{"formula": "ordered Hg₀.₂Cd₀.₈Se", "sg": "R3m", "xc": "r2SCAN+rVV10", "rigidity modulus [GPa]": 14, "Young modulus [GPa]": 39}
{"formula": "LiNdTi₂O₆", "sg": "Pmc2₁", "xc": "HSE06 (on a learned potential's structures, which DFT didn't relax again where its forces were small, with any size correction from that potential's own relaxations, and in HSE06's lattice)", "copper interstitial migration energy along the most favorable pathway (HSE06) [eV]": 0.195}
{"formula": "LaNb2Ge2", "sg": "I4/mmm", "case": "(103) surface", "xc": "DFT (r2SCAN)", "specific surface energy [J m-2]": 1.50}
{"formula": "T1-phase NaNbO₃", "sg": "Cmcm", "xc": "DFT (r2SCAN)", "magnetic moment per atom [Bohr magnetons per atom]": 0.00}